formula; space group; system; method; remark; result
LaMgTe2; Amm2; -; r2SCAN+rVV10; -; "quadrupole coupling size (Mg) 7.19 MHz; highest NQR line (Mg) 2.13 MHz"
V2FePt9; P4/mmm; -; r2SCAN with spin–orbit coupling; -; "orbital moments (spins along c, Fe) 0.078 μB; orbital moments (spins along a, Fe) 0.062 μB"
cubic InAs(110)/hexagonal Na3P(0001) heterointerface; -; -; r2SCAN+rVV10 with HSE06 band edges; this method missed its lab check; valence offset (film less substrate) 0.14 eV
Sc2Ir; Pnma; Ir-193 Mossbauer data; r2SCAN meta-GGA; -; "quadrupole splitting (Ir) -2.51 mm/s; field gradient Vzz (Ir) -16.2 ×10²¹ V/m²; field gradient's asymmetry (Ir) 0.14"
t-zirconium dioxide; -; zirconium self-interstitial (Zr_i), in the growth regime where the defect forms most readily; r2SCAN with HSE06 band edges; further charges may be stable; formation energy with Fermi level in mid gap -0.61 eV
AgHgInF6; P4_2nm; -; r2SCAN meta-GGA; -; "field gradient Vzz (Hg) 9.31 ×10²¹ V/m²; field gradient's asymmetry (Hg) 0.11; quadrupole coupling size (Hg) 87.1 MHz; highest NQR line (Hg) 43.7 MHz"
Ba8Al10O5(BO3)12; P-1; lanthanum replacing barium (La_Ba), 2i, frac. coords. 0.3 0.93 0.85, growth conditions minimizing the defect's E_form; r2SCAN with HSE06 band edges; further charges may be stable; formation energy with Fermi level in mid gap -0.38 eV
Na2Ir(OH)6; P-1; -; r2SCAN+rVV10; -; sizes of spin moments (with spin-orbit coupling, Ir) 0.34 μB
lithium decahydro-closo-decaborate; P6_422; absolute temperature 300 K; r2SCAN meta-GGA; -; "lattice thermal conductivity in 100 nm grains 1.2 W/(m K); heat capacity weighted anharmonic linewidth percent of frequency 2.9"
Cu2MgSiSeS3; Cm; -; GW (G₀W₀@r2SCAN); -; "calculated least direct gap 2.86 eV; calculated band gap with spin-orbit coupling 2.85 eV; calculated least direct gap with spin-orbit coupling 2.85 eV"
K2PdC2; P-3m1; absolute temperature 300 K; r2SCAN meta-GGA; -; "lattice thermal conductivity 7.5 W/(m K); isotopically pure lattice thermal conductivity 7.6 W/(m K); lattice thermal conductivity in 100 nm grains 6.0 W/(m K); lattice thermal diffusivity 5.1 mm²/s; heat capacity weighted anharmonic linewidth percent of frequency 2.6"
YVO3; P2_1/c; -; r2SCAN+U; -; net magnetic moment 0.00 μB/atom
BaAu(HF2)F4; P-1; -; r2SCAN meta-GGA; -; "field gradient Vzz (Au) -18.1 ×10²¹ V/m²; field gradient's asymmetry (Au) 0.52"
C30H15IN9; P1; -; r2SCAN+rVV10; -; formation energy 0.22 eV/atom
amorphous Ni66Hf28Si6 alloy; -; -; r2SCAN meta-GGA; "a learned potential made the glass; the density missed its lab check"; "Young's modulus 114.997 GPa; mean coordination by solid-angle shells 11.880; mean bond length by solid-angle shells 2.645 Å"
PtVO4; I4_1md; -; r2SCAN meta-GGA; -; "rms displacement at 298 K (Pt, c) 0.042 Å; rms displacement at 298 K (Pt, perpendicular to c) 0.045 Å; rms displacement at 298 K (V, c) 0.052 Å; rms displacement at 298 K (V, perpendicular to c) 0.062 Å; rms displacement at 298 K (O, c) 0.058 Å; rms displacement at 298 K (O, perpendicular to c) 0.071 Å"
Ca3Rh2Ge3O12; Ia-3d; at 300 K; r2SCAN meta-GGA; -; "median free path (heat carriers) 68 nm; median speed (heat carriers) 3.4 km/s; median lifetime (heat carriers) 16 ps"
MgZnO2; R-3m; gadolinium replacing zinc (Gd_Zn); r2SCAN with HSE06 band edges; 4f levels left out; "transition level above valence band (+1/0) 4.45 eV; transition level below conduction band (+1/0) 0.02 eV"
Sc5Ir2Sn4; Pbam; -; r2SCAN meta-GGA; -; "field gradient Vzz (Ir) 26.4 ×10²¹ V/m²; field gradient's asymmetry (Ir) 0.17; quadrupole coupling size (Ir) 522 MHz; highest NQR line (Ir) 262 MHz"
CrGeOS; Amm2; -; r2SCAN with spin–orbit coupling; -; "magnetic anisotropy constant 0.013 MJ/m³; magnetic anisotropy energy 0.0052 meV per magnetic atom"
AcPdPt2Ga2; P-3m1; -; r2SCAN meta-GGA; -; "field gradient Vzz (Pt) 12.3 ×10²¹ V/m²; field gradient's asymmetry (Pt) 0.00"
AgAuCr2Se4; P-6m2; -; r2SCAN with spin–orbit coupling; -; "magnetic anisotropy constant -0.28 MJ/m³; magnetic anisotropy energy -0.16 meV per magnetic atom"
La4Pt2Au; I4_1/amd; -; r2SCAN meta-GGA; -; "field gradient's asymmetry (La) 0.77; field gradient Vzz (Pt) 19.6 ×10²¹ V/m²; field gradient's asymmetry (Pt) 0.46"
Cu2CdGeSe2S2; C2; hydrogen interstitial (H_i); HSE06 hybrid DFT; further charges may be stable; "transition level above valence band (+1/-1) 1.11 eV; transition level below conduction band (+1/-1) 0.09 eV"
GeS2; I-42d; holmium atom occupying a germanium lattice site, in the growth that favours it most; r2SCAN with HSE06 band edges; -; "formation energy with Fermi level at valence band top (charge +3) 0.31 eV; formation energy with Fermi level at valence band top (charge 0) 2.72 eV"
TiRhBi; F-43m; conduction-band electrons; HSE06 with spin–orbit coupling; -; "highest power factor over relaxation time (300 K) 21 ×10¹⁰ W/(m K² s); highest power factor over relaxation time (600 K) 45 ×10¹⁰ W/(m K² s); highest power factor over relaxation time (900 K) 60 ×10¹⁰ W/(m K² s)"
Cs3CdBr5; I4/mcm; conduction-band electrons; r2SCAN with spin–orbit coupling; -; Seebeck coefficient at 600 K (doping 1e+21 per cm³) -16 μV/K
VTe2 contact to Bi2Se3 monolayer; -; -; r2SCAN+rVV10 with HSE06 band edges; this method failed a lab check: a barrier's change between two contacts, against spectra; electron barrier -0.551 eV
GaAl4Sb5; Imm2; -; HSE06 with spin–orbit coupling; -; undoped Seebeck coefficient with scattering by density of states (600 K) 221 μV/K
rutile magnesium fluoride; P4_2/mnm; holmium replacing magnesium (Ho_Mg), in the growth regime where the defect forms most readily; r2SCAN with HSE06 band edges; further charges may be stable; formation energy with Fermi level in mid gap -1.19 eV
Ta2O5; Cm; -; r2SCAN meta-GGA; -; "rms displacement along one axis at 298 K (Ta) 0.062 Å; rms displacement along one axis at 298 K (O) 0.082 Å"
Cu2MnGaS4; I-42m; -; r2SCAN with spin–orbit coupling; -; "magnetic anisotropy constant -0.22 MJ/m³; magnetic anisotropy energy -0.21 meV per magnetic atom"